{"formula": "intermetallic BaPd₂Au₄", "sg": "I4/mmm, tetragonal", "xc": "r²SCAN", "volume per atom [Å3/atom]": 20.0}
{"formula": "Pb₇SnS₆Se₂", "sg": "P2/m, monoclinic", "case": "neutral Se monovacancy (V_Se), 32-atom cell", "xc": "GGA-PBEsol", "calculated gap between the highest occupied and lowest unoccupied levels [eV]": 0.000}
{"formula": "HfWN", "sg": "P3m1", "case": "(11-20) surface, 7.8 Å film", "xc": "GGA-PBEsol", "surface energy per unit area [J/m2]": 2.66}
{"formula": "intermetallic MgPtAgGa", "sg": "F-43m, cubic", "case": "Li incorporated on the Mg sublattice (Li_Mg), 1 in 8", "xc": "GGA-PBEsol", "energy of substitution [eV]": -0.02}
{"formula": "L12 Fe₃Pt", "case": "Bi incorporated on the Fe sublattice (Bi_Fe), 1 in 24", "xc": "HSE", "density of states N(E) averaged over approximately EF ± 0.4 eV [states/eV per atom]": 0.364, "spin polarisation of the electronic states near the Fermi level [%]": -47.83, "M_tot per cell [μ_B]": 73.8, "largest atomic spin magnetic moment [μ_B]": 3.446}
{"formula": "CsHgFCl₂", "sg": "P2₁/m, monoclinic", "case": "(010) facet, 6.7 Å film", "xc": "GGA-PBEsol", "remark": "doubtful: the cells may differ in a second way, such as a distortion that only some of them made, so their differences needn't come from the stated change", "calculated min. direct gap [eV]": 3.066}
{"formula": "hafnium titanium silicide HfTiSi", "sg": "P-62m, hexagonal", "case": "(10-10) facet, 18.0 Å film", "xc": "OFR2", "density of states N(E) averaged over approximately EF ± 0.2 eV [states/eV per atom]": 0.758}
{"formula": "barium lead osmium oxide BaPbOsO₆", "sg": "P312, trigonal", "case": "neutral interstitial H (Hᵢ), 27-atom cell", "xc": "HSE", "calculated width of the largest electronic gap close to EF [eV]": 0.923, "calculated gap between the highest occupied and lowest unoccupied levels [eV]": 0.000}
{"formula": "PbCl2-type CaF₂", "case": "Ce incorporated on the Ca sublattice (Ce_Ca), 1 in 8", "xc": "HSE", "calculated width of the largest electronic gap close to EF [eV]": 8.075, "calculated gap between the highest occupied and lowest unoccupied levels [eV]": 0.888, "M_tot per cell [μ_B]": 2, "largest atomic spin magnetic moment [μ_B]": 1.452, "experiment": "undoped CaF2 (Fm-3m): band gap 12.5 eV"}
{"formula": "barium cobalt silicide BaCoSi₂", "sg": "Pmmn, orthorhombic", "case": "(100) facet, 9.7 Å film", "xc": "r²SCAN", "density of states N(E) averaged over approximately EF ± 0.2 eV [states/eV per atom]": 0.706}
{"formula": "AuSi₁₅C₁₆", "sg": "Cm, monoclinic", "xc": "r²SCAN", "unit cell dimension a [Å]": 10.21, "lattice constant b [Å]": 12.41, "cell parameter along the c axis [Å]": 7.411}
{"formula": "intermetallic Sc₃Pd₁₂Sn", "sg": "P4/mmm, tetragonal", "case": "neutral Pd monovacancy (V_Pd) (site 4 of 5), 32-atom cell, from the pure elements", "xc": "GGA-PBEsol", "defect formation energy [eV]": 1.83}